| Crystal | Case | Method | Remark | Result |
|---|---|---|---|---|
| amorphous SiO₂ surface bearing 4.1 OH groups per nm² | Mo(CO)6 adsorbed on a full inhibitor layer of butyltrihydroxysilane (bound by Si(nBu)(OH)3 + H* → SiC4H11O2* + H2O; 2.8 per nm²), less one molecule per cell,, surface cell area 1.45 nm², p = 10 Pa | transition-state theory on r²SCAN+rVV10 | not checked against measurements; one patch of a glass that a learned potential made; the slab has a lower form; with estimated vibrations | log10 of the equilibrium fractional coverage by the intact molecule, ignoring reactions (250 °C) -5.7 |
| surface reaction MoH₂_ads + H_ads → MoH_ads + H₂_ads on Si-terminated tetragonal MoSi₂(112) | - | r²SCAN+rVV10//rev-vdW-DF2 | this method puts whole depositions too far uphill | reaction energy (each species adsorbed separately) 1.11 eV |